Computed values

GW (G₀W₀@r2SCAN) gives a palladium-on-copper substitution (Pd_Cu) in C2CuN3 (space group Cmcm) (1 in 6) (remark: doubtful) a theoretical largest energy gap near the Fermi level of 1.496 eV.